Calculated properties

Calculations on B diffusion along the Σ19 (116)[1-10] symmetric tilt grain boundary in bcc Mo with RPBE (remark: the same calculation in r2SCAN missed its lab check) yield an interstitial B migration energy along [1$\bar{1}$0] of 1.29 eV.